## amorphous In-Ga-Zn-O (In:Ga:Zn = 4:2:3), O atom (bonded to 2 In and 1 Zn at 1.92 to 2.12 Å), quenched, defect-free, sample ID 6
DFT-r2SCAN results
remark: such values missed their lab check; a learned potential made the glass
¹⁷O quadrupole coupling C_Q (eQV_zz/h): 5.37 MHz
quadrupole asymmetry parameter η: 0.60

## InGaZnO4 (amorphous, quench rate = 270 K/ps), O atom (bonded to 1 In and 2 Ga; to 1 In, 2 Ga and 1 Zn without the defect; 1.89 Å from the defect) at interstitial H (charge +1; as a hydroxyl; nearest metals In at 2.6 Å, In at 2.7 Å, In at 2.8 Å, Ga at 2.8 Å and Zn at 2.9 Å)
HSE06 on r²SCAN geometries results
remark: such values missed their lab check; a learned potential made the glass; includes a lasting rearrangement of the glass
¹⁷O quadrupole coupling C_Q (eQV_zz/h): 4.79 MHz

## amorphous In-Ga-Zn-O (In:Ga:Zn = 5:1:6), O atom (bonded to 1 In and 3 Zn; 3.33 Å from the defect) at interstitial H (charge -1; as H on metal; nearest metals In at 1.9 Å, Zn at 1.9 Å, Zn at 3.0 Å, In at 3.1 Å and In at 3.3 Å)
DFT-r2SCAN results
remark: such values missed their lab check; a learned potential made the glass; usually not the lowest form at this charge
¹⁷O quadrupole coupling C_Q (eQV_zz/h): 3.84 MHz
quadrupole asymmetry parameter η: 0.28

## amorphous In-Ga-Zn-O (In:Ga:Zn = 2:2:1), O atom (of a hydroxyl; neighbours In at 2.17 Å (which has 5 O), In at 2.30 Å (6 O), In at 2.52 Å (6 O); H at 0.992 Å; 0.99 Å from the defect) at interstitial H (charge -1; as a hydroxyl; nearest metals In at 2.6 Å, Ga at 2.7 Å, In at 2.8 Å, In at 2.9 Å and In at 2.9 Å)
LAK on r²SCAN geometries results
remark: such values missed their lab check; a learned potential made the glass; the structure isn't a minimum in HSE06; metals trap two of the electrons, and in HSE06 such forms are almost never as stable as charge +1; includes a lasting rearrangement of the glass
¹⁷O quadrupole coupling C_Q (eQV_zz/h): -4.40 MHz
quadrupole asymmetry parameter η: 0.76

## amorphous form of In2O3, O atom (bonded to 4 In at 2.06 to 2.37 Å), quenched, defect-free, sample ID 3
HSE06 on r²SCAN geometries results
remark: such values missed their lab check; a learned potential made the glass; the sign means little, as η is near 1
¹⁷O quadrupole coupling C_Q (eQV_zz/h): 3.34 MHz

## amorphous In-Ga-Zn-O (In:Ga:Zn = 1:1:4), O atom (bonded to 1 In and 3 Zn at 1.95 to 2.23 Å), quenched, defect-free, sample ID 3
HSE06 on r²SCAN geometries results
remark: such values missed their lab check; a learned potential made the glass
¹⁷O quadrupole coupling C_Q (eQV_zz/h): -2.21 MHz

## amorphous InZnO_x (In/Zn = 1/5), O atom (bonded to 4 Zn; 2.74 Å from the defect) at interstitial H (charge -1; as a hydroxyl; nearest metals Zn at 2.3 Å, Zn at 2.3 Å, Zn at 2.6 Å, Zn at 2.7 Å and Zn at 2.9 Å)
LAK on r²SCAN geometries results
remark: such values missed their lab check; a learned potential made the glass; it may ionize in a larger cell; metals trap two of the electrons, and in HSE06 such forms are almost never as stable as charge +1
¹⁷O quadrupole coupling C_Q (eQV_zz/h): -2.28 MHz

## amorphous In-Ga-Zn oxide (In:Ga:Zn = 10:1:1), O atom (bonded to 4 In; 3.66 Å from the defect) at interstitial H (charge -1; as a hydroxyl; nearest metals In at 2.6 Å, Ga at 2.6 Å, Ga at 2.8 Å, In at 2.8 Å and In at 3.1 Å)
DFT-r2SCAN results
remark: such values missed their lab check; a learned potential made the glass; it may ionize in a larger cell; metals trap two of the electrons, and in HSE06 such forms are almost never as stable as charge +1; includes a lasting rearrangement of the glass
¹⁷O quadrupole coupling C_Q (eQV_zz/h): 2.23 MHz
quadrupole asymmetry parameter η: 0.25

## amorphous In-Ga-Zn-O (In:Ga:Zn = 1:3:6), O atom (bonded to 4 Zn; 3.98 Å from the defect) at interstitial H (charge -1; as a hydroxyl; nearest metals Ga at 2.4 Å, Zn at 2.5 Å, Zn at 2.6 Å, Zn at 2.7 Å and Ga at 2.9 Å)
HSE06 on r²SCAN geometries results
remark: such values missed their lab check; a learned potential made the glass; metals trap two of the electrons, and in HSE06 such forms are almost never as stable as charge +1; includes a lasting rearrangement of the glass; the sign means little, as η is near 1
¹⁷O quadrupole coupling C_Q (eQV_zz/h): -1.62 MHz

## amorphous GaZnO_x (Ga/Zn = 1/5), O atom (bonded to 4 Zn; 3.57 Å from the defect) at an O vacancy (charge +2; the missing O was bonded to 4 Zn; nearest metals Zn at 2.1 Å, Zn at 2.3 Å, Zn at 2.3 Å, Zn at 2.4 Å and Zn at 2.9 Å)
LAK on r²SCAN geometries results
remark: such values missed their lab check; a learned potential made the glass
¹⁷O quadrupole coupling C_Q (eQV_zz/h): -1.23 MHz

## amorphous In-Ga-Zn-O (In:Ga:Zn = 1:3:2), O atom (bonded to 2 Ga and 1 Zn; 3.44 Å from the defect) at interstitial H (charge -1; as H on metal; nearest metals Ga at 1.5 Å, Zn at 2.6 Å, Ga at 3.0 Å, Ga at 3.0 Å and Ga at 3.1 Å)
DFT-r2SCAN results
remark: such values missed their lab check; a learned potential made the glass; usually not the lowest form at this charge
¹⁷O quadrupole coupling C_Q (eQV_zz/h): 4.92 MHz
quadrupole asymmetry parameter η: 0.48

## amorphous InGaO_x (In/Ga = 3/1), O atom (bonded to 2 In and 1 Ga; 3.76 Å from the defect) at an O vacancy (charge +2; the missing O was bonded to 3 In; nearest metals In at 2.3 Å, In at 2.5 Å, In at 2.6 Å, In at 2.6 Å and Ga at 3.5 Å)
DFT-r2SCAN results
remark: such values missed their lab check; a learned potential made the glass
¹⁷O quadrupole coupling C_Q (eQV_zz/h): -3.65 MHz
quadrupole asymmetry parameter η: 0.50

## amorphous In-Ga-Zn oxide (In:Ga:Zn = 4:1:1), O atom (bonded to 3 In and 1 Ga; 3.12 Å from the defect) at an O vacancy holding two H (charge +2; as one H on metal and a hydroxyl; the missing O was bonded to 3 In and 1 Ga; nearest metals In at 2.2 Å, In at 2.2 Å, In at 2.3 Å, Ga at 2.4 Å and In at 3.1 Å)
HSE06 on r²SCAN geometries results
remark: such values missed their lab check; a learned potential made the glass
¹⁷O quadrupole coupling C_Q (eQV_zz/h): -1.83 MHz

## amorphous In-Ga-Zn oxide (In:Ga:Zn = 3:2:1), O atom (bonded to 2 In and 1 Ga; 3.46 Å from the defect) at an O vacancy holding two H (charge 0; as two H on metals; the missing O was bonded to 2 In, 1 Ga and 1 Zn; nearest metals Zn at 1.9 Å, Ga at 2.1 Å, In at 2.5 Å, In at 3.1 Å and In at 3.6 Å)
LAK on r²SCAN geometries results
remark: such values missed their lab check; a learned potential made the glass
¹⁷O quadrupole coupling C_Q (eQV_zz/h): 5.32 MHz

## amorphous InZnO_x (In/Zn = 1/1), O atom (bonded to 3 In and 1 Zn at 1.96 to 2.54 Å), quenched, defect-free, sample ID 1
HSE06 on r²SCAN geometries results
remark: such values missed their lab check; a learned potential made the glass
¹⁷O quadrupole coupling C_Q (eQV_zz/h): 2.77 MHz

## amorphous In-Ga-Zn-O (In:Ga:Zn = 2:1:3), O atom (bonded to 1 In and 3 Zn; 3.57 Å from the defect) at interstitial H (charge -1; as a hydroxyl; nearest metals Zn at 2.3 Å, Zn at 2.4 Å, Zn at 2.5 Å, In at 2.5 Å and Zn at 2.7 Å)
LAK on r²SCAN geometries results
remark: such values missed their lab check; a learned potential made the glass; it may ionize in a larger cell; metals trap two of the electrons, and in HSE06 such forms are almost never as stable as charge +1; includes a lasting rearrangement of the glass
¹⁷O quadrupole coupling C_Q (eQV_zz/h): -2.89 MHz

## amorphous form of Ga2O3, O atom (bonded to 3 Ga at 1.84 to 1.91 Å) (the higher in coupling of 2 such), quenched, defect-free, sample ID 1
HSE06 on r²SCAN geometries results
remark: such values missed their lab check; a learned potential made the glass
¹⁷O quadrupole coupling C_Q (eQV_zz/h): 5.71 MHz

## amorphous In-Ga-Zn oxide (In:Ga:Zn = 5:1:3), O atom (bonded to 2 In and 2 Zn; 2.66 Å from the defect) at an O vacancy holding one H (charge +1; as H on metal; the missing O was bonded to 2 In and 1 Zn; nearest metals In at 2.1 Å, In at 2.1 Å, Zn at 2.2 Å, In at 3.2 Å and Zn at 3.2 Å)
HSE06 on r²SCAN geometries results
remark: such values missed their lab check; a learned potential made the glass
¹⁷O quadrupole coupling C_Q (eQV_zz/h): 3.51 MHz